Computed values

breaking of the Si-O bond of Si(OH)F2-OH with H3PO4 as the aqueous etchant, 3 added explicit waters, c(etchant) = 1 mol/L, along the associative path by PBE0-D3(BJ)/SMD//B3LYP-D4 (remark: this method missed its lab check) → ΔG‡(25 °C, largest rise from reactants or any earlier minimum) 34.5 kJ mol⁻¹, decadic logarithm of the Eyring–Polanyi rate per bond in s⁻¹ at 25 °C with etchant at 1 mol dm⁻³ 6.7
Os2Al3 (I4/mmm), 0.2 at.% excess Os by PBEsol + transition-state theory with r2SCAN vibrations (remark: the same calculation in r2SCAN missed its lab check on diffusion in compounds; uses lower magnetic states in which it wasn't relaxed; a lower path may exist) → activation energy for net-transport (non-tracer) diffusion of Al along the c axis at 300 °C 3.96 eV, lg D of Al parallel to c at 100 °C, mass-transport diffusivity rather than tracer diffusivity, D in cm² s⁻¹ -54.3, lg D of Al parallel to c at 300 °C, mass-transport diffusivity rather than tracer diffusivity, D in cm² s⁻¹ -35.7, lg D of Al parallel to c at 400 °C, mass-transport diffusivity rather than tracer diffusivity, D in cm² s⁻¹ -30.5
CdTe (F-43m), Ca on Cd's site at the coherent twin boundary on (111), a rotation twin, charge 0 by HSE06 on r2SCAN geometries (remark: not checked against measurements) → segregation energy at the site closest to the fault plane (negative = bound) -0.018 eV, segregation energy at the lowest-energy site near the fault (negative = bound) -0.023 eV
surface-bound SiBrI3 on (10-11)-oriented hexagonal MoSi2 with silicon termination by rev-vdW-DF2 → change in zero-point energy upon adsorption 0.02 eV, q_ads (Bader) 0.01 e, adsorption-induced work function change at a coverage of one adsorbate per 1.07 nm² -0.20 eV, maximum harmonic vibrational wavenumber of the adsorbate 438 1/cm
adsorbed AlCl2I on Al-terminated Al3Ti(110) by optB88-vdW//rev-vdW-DF2 (remark: the same calculation in rev-vdW-DF2 missed its lab check) → adsorption energy, with more negative values meaning stronger binding -2.18 eV, E_f (vs. Al(s), HCl(g), HI(g), H2(g)) -5.34 eV
ionizing electron–Y(OH)3 collision in the gas phase that yields the Y(OH)2 cation, a neutral OH fragment and 2 free electrons by CCSD(T)//ωB97X-D3(BJ) (remark: not checked against measurements) → reaction threshold energy from thermochemistry at 0 K 11.05 eV
α-cristobalite SiO2(101) with 4.9 single silanols per nm², F atom (in F4HW; bonded to W; accepting an H bond from O; one of 4 alike) of the adsorbed product of the step O-WF5* + Si2H6 → O-WHF4* + SiH2(SiH3)F (earlier: WF6 binds at O-H and loses F as HF), coverage 0.61 per nm² by r2SCAN on r2SCAN+rVV10 geometries (remark: the product may have lower forms; less sure, as electrons probably drifted into a level that the hole pulls down) → final-state partial charge on F from Bader analysis, including the charge of the core hole 0.03 e, ΔN_Bader of the adsorbate (core-hole state minus ground state, overestimates charge transfer) 0.21
bare TiN(100) surface, C atom (bonded to 3 H and C; 4.3 Å above the adsorbate-free surface's top heavy atom) of intact adsorbed tBuCOOH, adsorbate coverage of 0.86 per nm² by RPBE ΔSCF on r2SCAN+rVV10 geometries (remark: not checked against measurements; at best metastable, as a reacted form is lower; the hole is probably overscreened in this small cell; a charge-transfer final state, so the main line may lie higher) → core-level C 1s binding-energy shift (relative to C bonded to 3 H and C in gaseous tBuCOOH, after adding the adsorbate-free surface's work function) -2.05 eV
the reaction CH3O* → CH3* + O* on Si-terminated C54-TiSi2(111) by harmonic transition-state theory on rev-vdW-DF2 (remark: this method missed its lab check on barriers) → 200 °C forward rate constant, log10(k/s⁻¹) -0.5, 300 °C forward rate constant, log10(k/s⁻¹) 2.0, 400 °C forward rate constant, log10(k/s⁻¹) 3.8
amorphous In-Ga-Zn oxide (In:Ga:Zn = 3:1:2), O atom (bonded to 3 In and 1 Ga; 3.94 Å from the defect) at an O vacancy (charge +2; the missing O was bonded to 3 In and 1 Zn; nearest metals Zn at 1.9 Å, In at 1.9 Å, In at 2.6 Å, In at 2.9 Å and In at 3.0 Å) by HSE06 on r2SCAN geometries (remark: such values missed their lab check; a learned potential made the glass; the sign means little, as η is near 1) → ¹⁷O quadrupole coupling constant (C_Q) 2.46 MHz
amorphous indium-zinc oxide (1:1 In:Zn), O atom (neighbours In at 2.02 Å (which has 5 O), In at 2.06 Å (6 O), In at 2.16 Å (5 O)), defect-free, melt-quenched sample 1, broadened by 1 eV, energy scale aligned to the experimental peak of ZnO by LAK with a full core hole on r2SCAN geometries (remark: not checked against measurements; a learned potential made the glass) → oxygen K-edge photoabsorption cross section at peak 1 of 3 0.97 Mb, O K-edge absorption cross section at the 2nd of 3 peaks 0.70 Mb, maximum cross-section of the 3rd of 3 peaks in the O K-edge absorption spectrum 0.32 Mb
2D NbOI2 (monolayer, NbOI2 prototype), biaxially strained by +2%, homogeneous polarization reversal with the lattice clamped by HSE06 on r2SCAN+rVV10 geometries (remark: not checked against measurements; not at this method's own saddle) → switching barrier 113.77 meV per 8-atom cell
gaseous GaCl2(NSi2H6), name: dichloro(disilylamido)gallium by binary-encounter-Bethe (BEB) theory on Hartree-Fock orbitals with an ωB97M-V threshold (remark: not checked against measurements) → electron-impact ionization rate constant (Maxwellian EEDF, Te = 2 eV) 2.8e-16 m³/s, electron-impact ionization rate constant (Maxwellian EEDF, Te = 3 eV) 2.8e-15 m³/s, electron-impact ionization rate constant (Maxwellian EEDF, Te = 5 eV) 2.1e-14 m³/s, electron-impact ionization rate constant (Maxwellian EEDF, Te = 10 eV) 1.2e-13 m³/s
Sc-doped polar orthorhombic HfO2 (Pca2₁) with Sc on 6.25% of cation sites and charge-compensating vacancies on 1.56% of O sites, single-domain (111) epitaxial film at +3% in-plane biaxial strain, single Hf30Sc2O63 SQS, 1 ∥ long axis, 3 ∥ polarization defined relative to the fluorite phase by r²SCAN (remark: not checked against measurements; functionals disagree widely) → e33 -3.15 C m⁻²
Bi3Ba2 (Immm, #71), r2SCAN-relaxed structure, a < b < c by HSE06 + Boltzmann transport with a constant mean free path (remark: not checked against measurements; without dispersion, so weakly bound layers or chains may lie too far apart) → transverse ordinary magnetoresistance Δρ/ρ0 (three-axis mean, B × mean free path = 100 T·nm) 2.6 %, transverse ordinary magnetoresistance Δρ/ρ0 (three-axis mean, B × mean free path = 1000 T·nm) 57 %, orbital contribution to the longitudinal magnetoresistance at Bλ = 100 T nm, averaged over x, y and z 1.5 %, orbital contribution to the longitudinal magnetoresistance at Bλ = 1000 T nm, averaged over x, y and z 28 %
the gas-phase dissociative ionization e⁻ + InH(NH2) → InH + NH2⁺ + 2 e⁻ by ωB97M-V//ωB97X-D3(BJ) (remark: not checked against measurements) → reaction threshold energy from thermochemistry at 0 K 12.76 eV
H⁻ + SiHClI⁺ ion-pair channel of gas-phase SiH2ClI under electron impact by r2SCAN-D4//ωB97X-D3(BJ) (remark: not checked against measurements) → reaction threshold energy from thermochemistry at 0 K 10.57 eV
Si4O5N2 layer on the (001) surface of silicon, Si atom (bonded to 2 O at 1.59 to 1.63 Å and 2 N at 1.72 to 1.78 Å; 2.5 Å from the defect's centre; 1.5 Å into the amorphous Si4O5N2 from the interface) at a Si dangling bond (backed by two N and one O) (charge +1; 1.4 Å into the amorphous Si4O5N2 from the interface) in a stack by PBEsol ΔSCF on HSE06 geometries (remark: atoms' shifts narrowly missed their lab check; one small model of the interface; the frozen core made Si's shifts 12% too large in test molecules; includes this model's interface dipole) → Si 2p core-level shift relative to the mean binding energy inside defect-free Si 3.82 eV, Si 2p binding energy shift due to initial-state effects, relative to the line averaged over the silicon interior before the defect is introduced 2.29 eV, final-state contribution to the Si 2p core-level shift relative to the mean line inside defect-free Si 1.53 eV
gaseous F3NO, name: trifluoramine oxide by ωB97M-V//ωB97X-D3(BJ) → cation total energy change from the neutral's equilibrium geometry to its own (a weakly bound complex of fragments) -1.61 eV
the gas-phase dissociation Mo(NtBu)2(OH) → Mo(NtBu)2 + OH by PBE0-D3(BJ)//ωB97X-D3(BJ) (remark: not checked against measurements; a ground state's spin is unsure) → bond dissociation energy at 0 K 4.71 eV
SiHI3 adsorbed on Ni/Si-terminated NiSi(111) by detailed balance with unit sticking on rev-vdW-DF2 (remark: this method missed its lab check on binding energies) → base-10 logarithm of the desorption rate constant in s⁻¹ at 200 °C 8.9, base-10 logarithm of the desorption rate constant in s⁻¹ at 300 °C 10.2, base-10 logarithm of the desorption rate constant in s⁻¹ at 400 °C 11.1
dissociation of adsorbed RuO4 into adsorbed RuO3 and O on Ru(10-11) by optB88-vdW//rev-vdW-DF2 (remark: this method puts whole depositions too far uphill) → surface reaction energy ΔE, each adsorbate in its own cell -0.46 eV
Mg-doped polar orthorhombic ZrO2 (Pca2₁) with Mg on 3.12% of cation sites and charge-compensating vacancies on 1.56% of O sites, single-domain (111) epitaxial film at +1% in-plane biaxial strain, single Zr31MgO63 SQS, 1 ∥ long axis, 3 ∥ polarization defined relative to the fluorite phase by r2SCAN+rVV10 (remark: not checked against measurements) → e33 -1.36 C m⁻², e31 -1.81 C m⁻², e32 -1.87 C m⁻², e15 -0.28 C m⁻², e24 0.72 C m⁻²
gas-phase reaction GaMe3 + H2S → GaMe2(SH) + CH4 by CCSD(T)//PBE0-D3(BJ) (remark: not checked against measurements; the barrier from the reactants' complex may be much higher) → ΔH‡ (298 K), one step, relative to separated reactants 50.9 kJ mol⁻¹
Al2O3 (R-3c, #167), corundum structure, uniaxial strain perpendicular to (0001), in-plane lattice parameters fixed by RPBE (remark: past the first instability in r2SCAN) → σ_true (tension, ε = 21%) 43.8 GPa
isolated system of one neutral nitrogen atom and one neutral aluminum atom, zero of energy at infinitely separated atoms, lowest electronic state obtained by scalar-relativistic CCSD(T) (remark: not checked against measurements) → interaction energy at a separation of 0.07 Å 11772.5 eV, interaction energy at a separation of 0.1 Å 6984.2 eV, interaction energy at a separation of 0.125 Å 4904.3 eV, interaction energy at a separation of 0.15 Å 3622.5 eV, interaction energy at a separation of 0.2 Å 2196.3 eV, interaction energy at a separation of 0.25 Å 1443.2 eV
H3PO4-induced B–O bond rupture in aqueous solution for the borosilicate glass model B(OH)2-OSi(OH)3, 3 added explicit waters, c(etchant) = 1 mol/L, along the associative path by PBE0-D3(BJ)/SMD//B3LYP-D4 (remark: this method missed its lab check) → ΔG of the reactant complex vs. separated reactants (25 °C) 10.7 kJ mol⁻¹, ΔG of TS1 for B-O bond formation at 25 °C with respect to the separate reactants 33.4 kJ mol⁻¹, Gibbs free energy change for forming the intermediate adduct from the separated reactants at 25 °C 22.6 kJ mol⁻¹, free-energy change from the separated reactants to the second transition state (B–O bond scission accompanied by hydrogen transfer) at 25 °C 45.8 kJ mol⁻¹, Gibbs free energy of the product complex relative to the separated reactants at 25 °C 20.0 kJ mol⁻¹
low-density a-InGaZnO4 (ρ = 4.75 g/cm³), Zn atom (bonded to 3 O; to 4 O without the defect; 2.50 Å from the defect) at an O vacancy holding two H (charge 0; as two H on metals; the missing O was bonded to 2 In and 1 Zn; nearest metals In at 2.1 Å, In at 2.5 Å, Zn at 2.5 Å, Zn at 2.6 Å and Zn at 3.7 Å) by r²SCAN (remark: not checked against measurements; a learned potential made the glass; with the core hole its sign may differ) → initial-state chemical shift of the Zn 1s binding energy from its mean in the defect-free film 0.71 eV, initial-state Zn 1s core-level binding energy shift relative to the same atom in the defect-free structure 0.61 eV
loss of one CH3CH(CH2)CH3 ligand from Al(CH3CH(CH2)CH3)3Cl* to form Al(CH3CH(CH2)CH3)2Cl* + CH3CH(CH2)CH3* on the aluminum/rhodium-terminated RhAl(110) facet by rev-vdW-DF2 (remark: this method puts whole depositions too far uphill; an adsorbate has partly split) → surface reaction energy ΔE, each adsorbate in its own cell -1.00 eV
Zr(NMe2)4 adsorbed on bare Ge(100), with buckled dimers (p(2×2)), molecular adsorbate, areal density 0.78 nm⁻² by RPBE-D3//r2SCAN+rVV10 (remark: the same calculation in r2SCAN+rVV10 missed its lab check) → Ead (negative values indicate attraction to the surface) -2.10 eV
w-Al0.67Sc0.33N(0001) capacitor (Mo(110) electrodes, shorted, V = 0), 8 cation planes thick, ordered alloy with zigzag chains of the rarer cation, bcc Mo strained to fit the film, abrupt single-domain model, with 1 N added for each outermost cation at its top interface, polarized toward the top interface, planes counted from the interface that the polarization points away from by r2SCAN+rVV10 (remark: not checked against measurements) → N(EF) in cation plane 7 0.0022 per eV per cation, N(EF) in cation plane 8 0.015 per eV per cation
Ni2Si(111) surface (Pnma, #62), outer planes as cut: Si/Ni/Ni/Ni at depths of 0.0/0.6/0.7/0.9 Å, axes: 5.0 × 3.7 × 7.0 Å by optB88-vdW//rev-vdW-DF2 (remark: not checked against measurements) → γ_surf (at mid-range chemical potentials) 2.36 J m-2